formula & symmetry & case & method & largest long-lived d-shell local moment in the paramagnetic state [μB] & max. d-shell μ_inst [μB] \\
\hline
rhombohedral hafnium zirconium titanium nitride Hf₂ZrTi₅N₈ & R3m & Cr replacing Ti (site 4 of 5), Cr doping level: 20% & PBEsol+DMFT & 1.788 & 2.370 \\